DFT results

Q: What does DD-PBE0 give for one absorbed water molecule (undissociated or split into a hydroxyl pair) in an amorphous oxide with cation ratio In:Ga:Zn = 3:2:1 (at a site beside a void where it rests at charge 0 as two hydroxyls, with O bonded to Ga at 1.98 Å, In at 2.23 Å, In at 2.44 Å, and O bonded to Ga at 1.97 Å, In at 2.18 Å) (remark: a learned potential made the glass; not checked against measurements, and a related check on crystals missed; one site in one model)?
A: The reaction energy for dissociation of the molecule into two hydroxyls is -0.98 eV.

Task: estimate the r2SCAN+rVV10 result for layered hexagonal AlN, held flat (wz (0001) in-plane lattice, ε$_{∥}$ = -1%) (remark: not checked against measurements).
Answer: ΔE vs. wurtzite film 519.0 meV per formula unit

Q: What does RPBE on r2SCAN+rVV10 geometries give for one Li atom on a free-standing InSe monolayer missing one Se atom from its upper face (remark: not checked against measurements)?
A: The energy barrier for penetration through the sheet from above, measured from the landing site is 1.12 eV and the out-of-plane diffusion barrier across the sheet from the bottom side, from the landing site is 1.20 eV.

Q: What does r2SCAN+rVV10 give for 4H-SiC(0001), with one H on each top Si atom, after replacing 12.2 H per nm² by F (0.98 nm² supercell) (remark: a rebuilt layer, which a real surface needn't reach; on the hexagonally stacked one of this polytype's two terraces; this method missed its lab check on level shifts)?
A: The surface-modification-induced change in vacuum level relative to the electrostatic potential at the slab center is 2.23 eV.

Task: estimate the optB86b-vdW result for a bilayer of α-In2Se3-type In2S3 (fourfold side down) midway between AbBcA BaAcB and AbBcA CbBaC stacking (stacking sequence read from the bottom up, capital letters denote anions) (remark: not checked against measurements; rough, as the gap is nearly or fully closed; a layer's own planes slip at some shifts, so it may keep its form only by symmetry; sensitive to the choice of valence shells).
Answer: energy relative to AbBcA BaAcB stacking 21.34 meV per unit cell and distance from the top atomic plane of the lower layer to the bottom atomic plane of the upper layer 3.058 Å

Q: What does r2SCAN+rVV10//rev-vdW-DF2 give for Si$_{2}$H$_{6}$(ads) → SiH$_{3}$SiH$_{2}$(ads) + H(ads) on Si-terminated NbSi$_{2}$(10-12) (remark: not checked against measurements)?
A: The reaction energy for separately adsorbed reactants and products is -1.20 eV.

Task: estimate the PBEsol on r2SCAN geometries result for Au_i in amorphous As$_{2}$Se$_{3}$ (in charge state -1, E$_{F}$ = (E$_{VBM}$ + E$_{CBM}$)/2, averaged over the most favourable site per cell) (remark: not checked against measurements; a learned potential made the glass; the guest binds to a flaw of the glass in some cells).
Answer: E$_{sol}$ (ref. bulk Au) 0.10 eV and dissolution energy with respect to a free Au atom -3.63 eV

Task: estimate the a collision-limit estimate on r2SCAN-D4//PBE0-D3(BJ) result for the gas-phase reaction WOF4(AsH3) → WOF4 + AsH3 (remark: not checked against measurements).
Answer: log10 of the upper limit to the high-pressure-limit rate constant (s⁻¹) at 200 °C 12.5

Task: estimate the RPBE//rev-vdW-DF2 result for the MoSi$_{2}$(10-11) surface reaction MoOI$_{3}$* → MoI$_{3}$* + O* (hexagonal crystal structure, Si-terminated slab) (remark: this method puts whole depositions too far uphill; the surface itself rearranges).
Answer: reaction energy for separately adsorbed reactants and products -0.35 eV

Q: What does PW6B95-D3(BJ)//ωB97X-D3(BJ) give for the reaction of MoI$_{4}$ with SiH$_{4}$ to form Mo(SiH$_{3}$)I$_{3}$ and HI in the gas phase (remark: not checked against measurements)?
A: The 298 K activation enthalpy for the triplet channel measured from the separated-reactant asymptote is 122.0 kJ/mol.

Task: estimate the rev-vdW-DF2 result for the reaction TiI4* + SiH3* → TiI3* + SiH3I* on Si/Ti-terminated C54-TiSi2(131) (axes a < b < c) (remark: this method puts whole depositions too far uphill).
Answer: reaction energy for separately adsorbed reactants and products 0.52 eV

Task: estimate the r²SCAN result for polar orthorhombic (Pca21) HfO$_{2}$ with Sm on 12.5% of the cation sites and compensating vacancies on 3.12% of the O sites (zero stress, one Hf$_{28}$Sm$_{4}$O$_{62}$ special quasirandom structure (SQS)) (remark: not checked against measurements).
Answer: a-axis length 5.283 Å, cell length b 5.084 Å and unit-cell dimension along the c axis 5.141 Å

Task: estimate the HISS + transition-state theory with a kT/h prefactor result for an O dangling bond (backed by one Hf) near the interface of amorphous HfO2 on monolayer WSe2 (1.2 Å into the amorphous HfO2 from interface 1, total charge 0, reaction: O-H + H′2 → O-H′ + HH′) (remark: one path at one site in one model; more than one step, with one saddle converged; not checked against measurements).
Answer: log10 of the zero-point-energy-corrected forward reaction frequency in Hz (s⁻¹) at 125 °C 1.7, log10 of the zero-point-energy-corrected forward reaction frequency in Hz (s⁻¹) at 400 °C 6.5, common logarithm of the zero-point-corrected back-reaction rate in s⁻¹ at 125 °C 1.7 and common logarithm of the zero-point-corrected back-reaction rate in s⁻¹ at 400 °C 6.5

Task: estimate the B2GP-PLYP-D3(BJ)//ωB97X-D3(BJ) result for the electron-induced fragmentation of gas-phase SbF into F⁺, a neutral antimony atom and 2 outgoing electrons (remark: not checked against measurements).
Answer: thermodynamic threshold (T = 0 K) 21.49 eV

Task: estimate the RPBE//rev-vdW-DF2 result for the reaction SiCl3CH3* → CH3* + SiCl3* on Si-terminated ZrSi2(021) (axes c < a < b) (remark: the reactant is unbound in this method, so this means little).
Answer: activation energy (E$_{a}$) relative to the adsorbed reactant state 2.21 eV

Task: estimate the HSE06 result for interstitial Si (Si$_\text{i}$) in beta-silicon nitride (charge -1, spin 1/2, about Cs symmetry, nucleus: Si with 1 N at 2.08 Å and 1 Si at 2.28 Å, part of the defect and with the most spin) (remark: the isotropic part lacks core polarization).
Answer: A$_{iso}$(²⁹Si) 15.7 MHz and anisotropic part b of the silicon-29 hyperfine interaction (where A∥ = a + 2b) -81.3 MHz

Task: estimate the RPBE//rev-vdW-DF2 result for the reaction Ni(Me-amd)* → Ni* + Me-amd* on Ni-terminated δ-Ni2Si(100) (axes b < a < c) (Me-amd: N,N'-dimethylacetamidinate) (remark: this method puts whole depositions too far uphill).
Answer: reaction energy for separately adsorbed reactants and products 0.02 eV

Q: What does ωB97M-V//r2SCAN+rVV10 give for the reaction Zn(C2H5)2(g) → ZnC2H5* + C2H5* (dissociative adsorption; ZnC2H5 goes to the P atom and C2H5 to the In atom) at two bonded surface atoms (bare In and bare P) on clean InP(111)A-2×2 (1.80 nm² cell) (remark: r2SCAN+rVV10 missed its lab check on barriers)?
A: The ΔE‡ (from the adsorbed state) is 0.17 eV, the energy of the transition state above the separated reactants is -0.60 eV, the reverse activation energy is 1.44 eV and the maximum uphill energy along the reaction pathway, from any state to any later one is 0.17 eV.

Q: What does rev-vdW-DF2 give for a bilayer of WSSe (S-W-Se from the bottom) in AbA AcA stacking (sites lettered from the bottom, anions in capitals) (remark: not checked against measurements; sensitive to the choice of valence shells)?
A: The energy difference ΔE with respect to the AbA BaB stacking order is 71.39 meV per unit cell and the distance from the top atomic plane of the lower layer to the bottom atomic plane of the upper layer is 3.681 Å.

Q: What does r2SCAN+rVV10 give for HBr/Si(100) at a coverage of 3.4 HBr per nm², starting from the clean p(2×2) buckled-dimer surface (1.18 nm² supercell) (remark: from a provisional projection)?
A: The mean H-Si ICOHP for added H bonded to 1 Si is -6.12 eV and the mean ICOBI per H–Si bond, added H with 1 Si neighbours is 0.94.

Task: estimate the a collision-limit estimate on CCSD(T)//PBE0-D3(BJ) result for the gas-phase reaction BMe3(NH2Me) → BMe3 + MeNH2 (remark: not checked against measurements).
Answer: log10 of the upper limit to the high-pressure-limit rate constant (s⁻¹) at 200 °C 10.7, log10 of the upper limit to the high-pressure-limit rate constant (s⁻¹) at 300 °C 12.1 and log10 of the upper limit to the high-pressure-limit rate constant (s⁻¹) at 400 °C 13.1

Q: What does ωB97X-D3(BJ) give for gaseous Au(N2)⁻ (singlet, anion of: (dinitrogen)gold)?
A: The Au Hirshfeld charge is -0.95 e and the Hirshfeld charge on the dinitrogen ligand is -0.05 e.

Q: What does PBE0-D3(BJ) on r2SCAN+rVV10 geometries give for one Ar atom in amorphous SiBCN network in which 8% of the atoms are hydrogen (simulation cell Si$_{28}$B$_{24}$N$_{54}$C$_{8}$H$_{10}$) (min.-energy site, 1 cell, d(center–nearest atom) = 3.02 Å in pristine glass, min. contact d(Ar···H) = 3.02 Å) (remark: not checked against measurements; the glass is a bond-switching model)?
A: The dissolution energy (referenced to the free gas, negative if favorable) is -0.31 eV.

Q: What does r2SCAN+rVV10 give for monoclinic (P21/c) HfO2 with Mg on 3.12% of the cation sites and compensating vacancies on 1.56% of the O sites (clamped to the polar phase's (111) plane at +2% biaxial strain, in its own lowest orientation, one quasi-random Hf31MgO63 cell)?
A: The average effective coordination number of Mg is 5.8, the mean bond length of magnesium atoms is 2.111 Å, the average effective coordination number of Hf is 6.6, the mean bond length of hafnium atoms is 2.121 Å, the average effective coordination number of O is 3.4 and the mean bond length of oxygen atoms is 2.119 Å.

Task: estimate the r2SCAN-D4//ωB97X-D3(BJ) result for the gas-phase ligand exchange Pt(MeCp)(CH3)3 + Zn(C2H5)2 → Pt(C2H5)(MeCp)(CH3)2 + Zn(C2H5)(CH3) (remark: not checked against measurements).
Answer: enthalpy change from reactants to products at 298 K -22.0 kJ/mol

Q: What does a collision-limit estimate on ωB97M-V//PBE0-D3(BJ) give for the gas-phase reaction AsCl2(NCO) → AsCl2 + NCO (remark: not checked against measurements)?
A: The log10 of the upper limit to the high-pressure-limit rate constant (s⁻¹) at 200 °C is -16.1, the log10 of the upper limit to the high-pressure-limit rate constant (s⁻¹) at 300 °C is -10.1 and the log10 of the upper limit to the high-pressure-limit rate constant (s⁻¹) at 400 °C is -5.8.

Q: What does rev-vdW-DF2 on r2SCAN+rVV10 geometries give for the reaction Si-C + H2 → Si-H + H-C of one molecule with one Si-C bond in amorphous silicon oxycarbide with 9% C and no H (modelled as Si42C10O64) (at one 1.98 Å bond picked for a low transition state and for a low product, with the attacked Si bonded to 3 O and 1 C, and the leaving C to 4 Si at angles of 108°, 108° and 120° to the bond) (remark: not checked against measurements; the glass is a bond-switching model)?
A: The energy of the molecular precursor state relative to the gas-phase molecule plus the empty glass is -0.14 eV.

Task: estimate the r²SCAN result for a freestanding (100) thin film (t = 2.98 nm) of Ta (tantalum) (Im-3m) (thickness of 18 atomic planes).
Answer: relaxed d_1,2 (top layer = 1) 1.433 Å, relaxed d_2,3 (top layer = 1) 1.648 Å and relaxed d_3,4 (top layer = 1) 1.703 Å

Task: estimate the HSE06 on r2SCAN+rVV10 geometries result for Ce-substituted Pbca HfO$_{2}$ (antipolar orthorhombic), Ce/(all cations) = 6.25% (coherent with the (001) plane of the polar phase at -2% biaxial strain, in its own most stable orientation, one SQS supercell (Hf$_{30}$Ce$_{2}$O$_{64}$)) (remark: not checked against measurements).
Answer: highest occupied level relative to that of the polar Pca2_1 film, aligned at the anions -0.17 eV and E$_{CBM}$ − E$_{CBM}$(polar Pca21 film), aligned at the anions -0.14 eV

Q: What does PW6B95-D3(BJ)//ωB97X-D3(BJ) give for WOCl$_{4}$ + Al(CH$_{3}$)$_{3}$ → WO(CH$_{3}$)Cl$_{3}$ + Al(CH$_{3}$)$_{2}$Cl (gas-phase ligand exchange) (remark: not checked against measurements)?
A: The enthalpy change from reactants to products at 298 K is -68.3 kJ/mol.

Task: estimate the RPBE on r2SCAN+rVV10 geometries result for a shorted FeCAP made of (001)-oriented Pca21 Hf$_{0.5}$Zr$_{0.5}$O$_{2}$ and Mo(110) electrodes (8 cation planes thick, ordered alloy, bcc Mo strained to fit the film, abrupt single-domain model, polarization counted from cubic fluorite, with Nb in place of all the outermost cations and 1/2 O added for each outermost cation at its top interface, polarized toward the top interface) (remark: not checked against measurements).
Answer: E$_{⊥}$ in the film (normal to the film plane, negative if opposing P) -0.1 MV/cm

Task: estimate the binary-encounter-Bethe (BEB) theory on Hartree-Fock orbitals with an ωB97M-V threshold result for gaseous Ni(CO)4 (name: tetracarbonylnickel) (remark: not checked against measurements; its ionization threshold is unsure; Hartree-Fock's electronic state may differ from DFT's).
Answer: total electron-impact ionization cross section Q$_{ion}$(10 eV) 0.269 Å², total electron-impact ionization cross section Q$_{ion}$(12 eV) 0.612 Å², total electron-impact ionization cross section Q$_{ion}$(15 eV) 1.16 Å², total electron-impact ionization cross section Q$_{ion}$(20 eV) 2.58 Å², total electron-impact ionization cross section Q$_{ion}$(30 eV) 6.53 Å² and total electron-impact ionization cross section Q$_{ion}$(50 eV) 10.8 Å²